{"formula": "substrate-free TiO2 film (tetragonal rutile, P42/mnm) with (110) orientation and 6 layers of cations", "case": "bare 2×1 slab cell with 2 N on O sites and 1 vacant O site per 38 Å² cell, dopants in the outermost cation layer", "xc": "LDA on r2SCAN+rVV10 geometries", "remark": "the same calculation in r2SCAN+rVV10 missed its lab check", "segregation energy relative to dopants at the film center (negative when segregation is favored) [eV per N]": -0.443}
{"formula": "NH2 on a c(2×2)-Cl/Cu(100) surface with half a monolayer of Cl in the fourfold hollows", "case": "molecular adsorption, coverage 0.99 nm⁻²", "xc": "r2SCAN+rVV10", "remark": "a bond of the surface opens", "shortest interfacial N-Cu bond, adsorbate N to substrate Cu [Å]": 1.93, "closest H···Cl hydrogen-bonding contact, adsorbate N-H as donor [Å]": 2.24, "largest change in nitrogen-hydrogen bond length on adsorption [Å]": -0.015}
{"formula": "N2O* dissociating to NO* + N* on Ru(0001) at 3.1 Me-amd/nm²", "case": "1.59 nm² cell, Me-amd: N,N'-dimethylacetamidinate", "xc": "rev-vdW-DF2", "remark": "this method missed its lab check on clean surfaces' barriers; the clean surface's cell may differ in width", "transition-state destabilization relative to the clean surface, both energies referenced to the gas (positive = less stable) [eV]": 0.14}
{"formula": "ion-pair production in the gas phase (e + IrF(CO)3 → CO⁺ + IrF(CO)2⁻ + e)", "xc": "CCSD(T)//ωB97X-D3(BJ)", "remark": "not checked against measurements", "thermochemical threshold E_th(0 K) [eV]": 13.47}
{"formula": "O vacancy next to 2 substitutional N on 2 neighboring O sites, near the interface of amorphous Al2O3 on amorphous InGaZnO4", "case": "0.2 Å into the a-InGaZnO4 from interface 1", "xc": "HISS", "remark": "one site in one model; involves a charge at which two N have bonded as N2 or its anion; the defect moves or rebonds away from this site; includes a wider rearrangement of the stack; an unsure charge correction; its depth differs with its charge; the same calculation in HSE06 missed its lab check", "thermodynamic charge-state transition energy (+6/+5) measured from the valence band top of amorphous InGaZnO4 [eV]": 2.19, "thermodynamic charge-state transition energy (+5/+4) measured from the valence band top of amorphous InGaZnO4 [eV]": 2.45, "thermodynamic charge-state transition energy (+4/+3) measured from the valence band top of amorphous InGaZnO4 [eV]": 2.62}
{"formula": "amorphous indium gallium zinc oxide with an atomic ratio of In:Ga:Zn = 1:4:1", "case": "random atom, free of defects", "xc": "LAK ΔSCF on r2SCAN geometries", "remark": "not checked against measurements; a learned potential made the glass", "average O 1s binding energy shift of the 3 O atoms coordinated by 1 In, 2 Ga and 1 Zn, with respect to the O average in the defect-free film [eV]": 0.27, "average O 1s binding energy shift of the 4 O atoms coordinated by 1 In, 1 Ga and 1 Zn, with respect to the O average in the defect-free film [eV]": -0.53, "Zn 2p BE shift vs. the defect-free film's Zn mean (average of 16 sites) [eV]": -0.04, "ΔBE(Zn 2p) relative to the Zn mean in the defect-free film (min of 16 sites) [eV]": -0.64, "Zn 2p core-level binding energy shift relative to the Zn average in the defect-free film (maximum over 16 sites) [eV]": 0.65, "1-standard-deviation spread of the Zn 2p XPS chemical shift over 16 sites [eV]": 0.34}
{"formula": "the reaction SiH3Cl* → SiH3* + Cl* on Si-terminated MnP-type RhSi(011) (axes b < a < c) precovered with 10.1 F per nm²", "case": "1.58 nm² cell", "xc": "harmonic transition-state theory on rev-vdW-DF2", "remark": "this method missed its lab check on clean surfaces' barriers; the surface itself rearranges; the layer rearranges into a lower form than its reference; an adsorbed state may be short-lived; the layer has a lower arrangement that the search missed; the barrier may be too high, as the path starts above the reactants' lowest state; counts from the reactant's rearranged layer; the top may be too high, as its layer is in a higher form than the reactant's; may include a further rebuilding of the surface; a lower path, on which other bonds change too, may exist; DFT didn't follow the whole path", "log10 of the forward rate constant in s⁻¹ at 200 °C": -23.5, "log10 of the forward rate constant in s⁻¹ at 300 °C": -17.2, "log10 of the forward rate constant in s⁻¹ at 400 °C": -12.8}
{"formula": "H-terminated diamond(100)-(2×1), one H per dimer atom", "case": "etch step (*C)2(*CH)CH + HF(g) → (*C)2CHF + *CH2 (HF breaking the C-C dimer bond), A_cell = 1.01 nm²", "xc": "HSE06-D3(BJ)//r2SCAN+rVV10 with a CCSD(T) cluster correction", "remark": "r2SCAN+rVV10 missed its lab check on barriers", "activation energy E_a with respect to the adsorbed reactant state [eV]": 3.28, "saddle-point energy relative to the separated-reactant asymptote [eV]": 3.16, "E_a,rev [eV]": 1.56}
{"formula": "a-InGaZnO4 (cooling rate 3 K/ps)", "case": "O atom (bonded to 3 In and 1 Ga; 3.73 Å from the defect) at interstitial H (charge -1; as a hydroxyl; nearest metals Ga at 2.4 Å, Zn at 2.4 Å, In at 2.5 Å, In at 2.8 Å and Ga at 3.3 Å)", "xc": "DFT (r2SCAN)", "remark": "such values missed their lab check; a learned potential made the glass; it may ionize in a larger cell; metals trap two of the electrons, and in HSE06 such forms are almost never as stable as charge +1; includes a lasting rearrangement of the glass", "¹⁷O quadrupole coupling constant (C_Q) [MHz]": -2.05, "asymmetry η_Q of the quadrupole coupling tensor": 0.84}
{"formula": "EtSH adsorbed on α-cristobalite SiO2(101) with 4.9 OCH3 per nm²", "case": "coverage 0.61 per nm², reacted: split into C3H8S (with CH3 from the surface, unbound) and H (on O), 1 S-H bond opened", "xc": "rev-vdW-DF2//r2SCAN+rVV10", "remark": "not checked against measurements; other products may be lower", "reactive adsorption energy relative to the gas-phase molecule (negative = exothermic) [eV]": -1.03}
{"formula": "2H-WSe2 (P63/mmc) with Zr on 4.17% of the W sites (6.7×10²⁰ cm⁻³)", "case": "bulk layered crystal, periodic array of neutral dopants, at the undoped r2SCAN+rVV10 lattice, no spin-orbit coupling", "xc": "TASK on r2SCAN+rVV10 geometries", "remark": "not checked against measurements; its carriers are neither clearly free nor bound", "separation above the conduction band edge of the valley at 0.25 of the way from K to H, undoped host [eV]": 0.096, "Δ(E_valley − E_CBM) on doping for the conduction valley at fraction 0.25 from K toward H [eV]": 0.031, "E_VBM − E_v(K) in the undoped host [eV]": 0.222}
{"formula": "amorphous indium zinc oxide with an atomic In:Zn ratio of 1:1", "case": "O atom (neighbours Zn at 1.93 Å (which has 3 O), In at 2.19 Å (6 O), In at 2.20 Å (6 O), In at 2.32 Å (5 O); 2.56 Å from the defect) at an O vacancy (charge +2; the missing O was bonded to 2 In and 2 Zn; nearest metals Zn at 2.4 Å, In at 2.5 Å, Zn at 2.7 Å, In at 2.8 Å and Zn at 2.9 Å)", "xc": "LAK ΔSCF on r2SCAN geometries", "remark": "not checked against measurements; a learned potential made the glass; without the cell's charged background, about 0.2 eV higher per unit of positive charge", "O 1s binding energy relative to the average for oxygen in the defect-free film [eV]": 0.44}
{"formula": "amorphous indium gallium zinc oxide with an atomic ratio of In:Ga:Zn = 2:3:1", "case": "Zn atom (with a share of the trapped electrons; neighbours O at 1.94, 1.99 and 2.00 Å; nearest metal In at 2.82 Å; 3.69 Å from the defect) at interstitial H (charge -1; as a hydroxyl; nearest metals Ga at 2.5 Å, In at 2.7 Å, In at 2.8 Å, In at 3.0 Å and Ga at 3.0 Å)", "xc": "DFT (r2SCAN)", "remark": "such values missed their lab check; a learned potential made the glass; it may ionize in a larger cell; metals trap two of the electrons, and in HSE06 such forms are almost never as stable as charge +1", "C_Q(⁶⁷Zn) [MHz]": 24.0, "asymmetry η_Q of the quadrupole coupling tensor": 0.56}
{"formula": "TaSi2", "sg": "P6222, no. 180", "case": "vacancy-assisted Y migration, substitutional on the Ta site, paired with a Ta vacancy, chemical potentials limited by the elemental phases or spontaneous vacancy formation, competing compounds neglected", "xc": "RPBE on r2SCAN geometries", "remark": "the same calculation in r2SCAN missed its lab check; an upper bound; diffusion in real samples may be far faster", "activation energy of diffusion with equilibrium vacancies, Ta-rich [eV]": 8.26, "activation energy of diffusion with equilibrium vacancies, Si-rich [eV]": 6.93}
{"formula": "HfZrO4", "sg": "Pc, no. 7", "case": "W–Y defect pair (WHf–YHf), polar orthorhombic phase, Hf and Zr in alternate (001) planes, charge +1, atom: Y with 7 O at 2.15 to 2.40 Å, part of the defect", "xc": "HSE06 ΔSCF on r2SCAN geometries", "remark": "such values missed their lab check, which had only other elements", "Y 3d binding energy minus that of yttrium substituting for hafnium in charge state -1 [eV]": 0.44}
{"formula": "monoclinic ZrO2", "sg": "P21/c, no. 14", "case": "Ti–O defect pair (Ti_Zr–O_i), net charge +2 e", "xc": "DFT (r2SCAN)", "net Bader charge of one oxygen atom located 2.8 Å from the centre of the defect [e]": -1.28, "net Bader charge of one oxygen atom located 2.9 Å from the centre of the defect [e]": -1.27, "net Bader charge of one oxygen atom located 3.1 Å from the centre of the defect [e]": -1.28, "net Bader charge of one zirconium atom located 3.2 Å from the centre of the defect [e]": 2.66, "net Bader charge of one oxygen atom located 3.2 Å from the centre of the defect [e]": -1.27, "net Bader charge of one zirconium atom located 3.3 Å from the centre of the defect [e]": 2.66}
{"formula": "the reaction BHF2* → BF2* + H* on Rh(100)", "xc": "RPBE//rev-vdW-DF2", "remark": "no saddle was found on the path", "barrier along the proposed path, relative to the adsorbed reactant [eV]": 0.00, "apparent activation energy along the proposed path, relative to the reactant in the gas phase [eV]": 0.04}
{"formula": "cassiterite (SnO2)", "case": "Sn-site Mn (MnSn), defect conc. 1E20/cm³, zero charge, 3 unpaired e⁻, directional avg.", "xc": "HSE06 (partly with r2SCAN force constants) + T-matrix and Boltzmann transport", "remark": "the same calculation in r2SCAN missed its lab check; leaves out scattering by the defect's spin or reorientation", "relative reduction in κ_ph (300 K) [%]": 13, "added lattice thermal resistivity Δ(1/κ_L) at 300 K [m K/kW]": 3.2}
{"formula": "Ga at the Σ17 (530)/[001] STGB of body-centered cubic Mo", "case": "solute swapped for a Mo atom 0.5 Å from the plane of the boundary, one per 0.87 nm² of boundary area", "xc": "DFT (r2SCAN)", "remark": "this method missed its lab check", "solute segregation energy, referenced to a substitutional site in bulk Mo (negative values favour segregation) [eV]": -0.47}
{"formula": "amorphous gallium zinc oxide with an atomic Ga:Zn ratio of 5:1", "case": "O atom (bonded to 3 Ga; 2.99 Å from the defect) at an O vacancy (charge 0; the missing O was bonded to 3 Ga; nearest metals Ga at 1.5 Å, Ga at 1.5 Å, Ga at 2.0 Å, Ga at 3.2 Å and Zn at 3.3 Å)", "xc": "DFT (r2SCAN)", "remark": "such values missed their lab check; a learned potential made the glass", "¹⁷O quadrupole coupling constant (C_Q) [MHz]": 4.43, "asymmetry η_Q of the quadrupole coupling tensor": 0.41}
{"formula": "monolayer MoS2 decorated with O at 8.6 per nm²", "case": "recoil ejection of SO from the surface, 3.075 eV recoil of SO as a whole along the outward surface normal, 2 S-O bonds to the surface, S 3.25 Å below the highest atom, 1.40 nm² cell, 0 K, single trajectory, departing fragment = kicked atoms plus any ligands still attached, minus any atoms that broke away", "xc": "r2SCAN molecular dynamics", "remark": "may be off, as the trajectory didn't conserve energy well", "height of the departing fragment above its starting position at 15.52 fs [Å]": 0.52, "height of the departing fragment above its starting position at 33.97 fs [Å]": 1.06, "height of the departing fragment above its starting position at 53.7 fs [Å]": 1.57, "height of the departing fragment above its starting position at 74.37 fs [Å]": 2.07, "height of the departing fragment above its starting position at 95.37 fs [Å]": 2.56, "height of the departing fragment above its starting position at 119.37 fs [Å]": 3.04}
{"formula": "amorphous indium gallium zinc oxide with an atomic ratio of In:Ga:Zn = 1:1:4", "case": "O atom (bonded to 4 Zn; 3.24 Å from the defect) at an O vacancy (charge 0; the missing O was bonded to 4 Zn; nearest metals Zn at 1.6 Å, Zn at 1.7 Å, Zn at 1.8 Å, Zn at 1.8 Å and Ga at 3.5 Å)", "xc": "LAK on r2SCAN geometries", "remark": "such values missed their lab check; a learned potential made the glass", "¹⁷O quadrupole coupling constant (C_Q) [MHz]": 2.13}
{"formula": "Al4Sb3As", "sg": "P-43m, no. 215", "case": "Al-site Pd (PdAl), ordered alloy", "xc": "hybrid DFT (HSE06)", "nearest-neighbour Pd–As distance, charge state +1 [Å]": 2.46, "Pd off-site displacement, q = +1 [Å]": 0.26}
{"formula": "one Cd atom on free-standing monolayer 1T-SnS2 with two S vacancies, one in each face and as close as they can be", "xc": "RPBE on r2SCAN+rVV10 geometries", "remark": "the same calculation in r2SCAN+rVV10 missed its lab check", "binding energy at the most stable site, relative to the free atom (positive = bound) [eV]": -0.28, "E_TS − E_free atom for penetration through the sheet [eV]": 0.97, "most favourable site energy, adatom on the perfect sheet taken as zero [eV]": -0.33, "transition-state energy of through-layer migration, adatom on the pristine layer as reference [eV]": 0.36}
{"formula": "the reaction CH3N(C)CH2CHCH2* → CH3N(C)CH2CCH2* + H* on Ni(111)", "xc": "rev-vdW-DF2", "remark": "this method missed its lab check", "E_a from the adsorbed reactant [eV]": 0.68}
{"formula": "ZrCl4/AlN(10-10)-(NH2,H) with one NH2 on every top Al and one H on every top N", "case": "molecular adsorption, coverage 1.08 nm⁻²", "xc": "r2SCAN+rVV10", "Bader net charge on the adsorbed molecule or its fragments [e]": -0.17, "vacuum level shift ΔE_vac due to adsorption [eV]": 2.15}
{"formula": "reactant-side complex (gas-phase protolysis, W(OH)Br4 + H2O → W(OH)2Br3 + HBr)", "case": "S = 1/2", "xc": "PW6B95-D3(BJ)//ωB97X-D3(BJ)", "remark": "not checked against measurements; strong spin-orbit coupling is left out", "H − H(separated reactants) at 298 K [kJ mol⁻¹]": -62.9}
{"formula": "the gas-phase protolysis GeCl4 + CH3C(O)OH → GeCl3OC(CH3)(O) + HCl", "xc": "r2SCAN-D4//ωB97X-D3(BJ)", "remark": "the same calculation in ωB97M-V missed its lab check on activation energies", "enthalpy of the singlet transition state relative to the separated reactants at 298 K [kJ mol⁻¹]": 44.2}
{"formula": "BiSbTe3", "sg": "P2/m, no. 10", "case": "Bi-site Ba (BaBi), ordered alloy, at the chemical-potential limit that minimizes the defect formation energy, μ_Ba = -4.34 eV and μ_Bi = -0.67 eV referenced to the elements", "xc": "r2SCAN+rVV10 with HSE06 band edges", "remark": "an unsure finite-size correction; not checked against measurements", "E_f(q = -1, E_F = E_VBM) [eV]": 1.16, "formation energy with the Fermi level at midgap [eV]": 0.86}
{"formula": "the reaction CH3CH2CH2CH* → CH3CH2CH2C* + H* on Si-terminated hexagonal MoSi2(10-11)", "xc": "rev-vdW-DF2", "remark": "not checked against measurements", "ΔE_rxn (species adsorbed separately) [eV]": 0.18}
{"formula": "amorphous indium gallium oxide with an atomic In:Ga ratio of 1:1", "case": "Ga atom (bonded to 4 O; 3.04 Å from the defect) at an O vacancy holding two H (charge 0; as two H on metals; the missing O was bonded to 3 In and 1 Ga; nearest metals In at 1.9 Å, In at 2.1 Å, Ga at 2.4 Å, In at 2.5 Å and In at 3.9 Å)", "xc": "DFT (r2SCAN)", "remark": "such values missed their lab check; a learned potential made the glass", "⁷¹Ga C_Q [MHz]": -27.7, "asymmetry η_Q of the quadrupole coupling tensor": 0.73}
{"formula": "O vacancy close to the GaAs(110)/HfO2 interface", "case": "3.2 Å into amorphous HfO2 from interface 1, the upper GaAs(110) face against HfO2, site bonded to 4 Hf", "xc": "DFT (r2SCAN)", "remark": "one site in one model; shallow levels aren't counted; a lower structure may be missing", "preferred charge state in the p-type limit (Fermi level at the GaAs VBM) [e]": 2, "q (E_F at GaAs CBM) [e]": 0.00}